First-principles data

* Si(100)-(2×1), with one H on each dimer atom, etch step (*Si)2(*SiH)SiH + H2O(g) → (*Si)2(*SiH)Si(OH) + H2(g) (H2O replacing H), 1.18 nm² cell: r2SCAN+rVV10 (remark: not checked against measurements) binding energy of the reactant on the surface before reaction (negative if bound) -0.25 eV, energy change of reaction, separated reactants to products after desorption -0.60 eV, reaction energy to the adsorbed products, referenced to the separated reactants, excluding desorption -0.65 eV, desorption energy of the volatile product 0.05 eV
* amorphous InGaZnO4 (cooled at 270 K/ps), O atom (bonded to 1 In and 3 Zn; 2.79 Å from the defect) at an O vacancy holding one H (charge -1; as H on metal; the missing O was bonded to 2 In, 1 Ga and 1 Zn; nearest metals Ga at 1.8 Å, Zn at 1.9 Å, In at 2.3 Å, In at 3.5 Å and In at 3.6 Å): r²SCAN (remark: such values missed their lab check; a learned potential made the glass; metals trap two of the electrons, and in HSE06 such forms are almost never as stable as charge +1; includes a lasting rearrangement of the glass; the sign means little, as η is near 1) C_Q(¹⁷O) 2.67 MHz, quadrupole asymmetry parameter η 0.96
* a-SiO$_2$ (4.1 OH/nm²), reaction [C5H8O2]H* + RuO4 → [C5H8O2]ORuO2(OH)* at a full inhibitor layer of pivalic acid (bound by tBuCOOH + OH* → C5H9O2* + H2O; 2.8 per nm²), 1.45 nm² cell: HSE06-D3(BJ)//r2SCAN+rVV10 (remark: not checked against measurements; one patch of a glass that a learned potential made; the slab has a lower form) apparent barrier (transition state vs. separated reactants) 0.89 eV, activation barrier from the adsorbed state 1.48 eV, adsorbed-product state energy with respect to the isolated reactants -1.91 eV
* CH$_2$C(C)CHC on the (0001) surface of ruthenium precovered with 9.8 oxygen atoms per nm², 1.02 nm² cell: optB88-vdW//rev-vdW-DF2 (remark: the same calculation in rev-vdW-DF2 missed its lab check on clean surfaces; the layer rearranges into a higher form than its reference, and a lower one may exist) formation energy (reference species: CH$_4$(g), H$_2$(g)) 6.47 eV, ΔE$_{ads}$ relative to the clean surface (positive = weaker adsorption) 1.98 eV
* clean (110) surface of molybdenum, MoCl5 adsorbed on a full inhibitor layer of benzenethiol (bound by PhSH → C6H5* + S* + ½ H2; 2.0 per nm²), less one molecule per cell,, 1.54 nm² cell: r2SCAN+rVV10 (remark: not checked against measurements) adsorption energy of the intact molecule, negative when bound -6.84 eV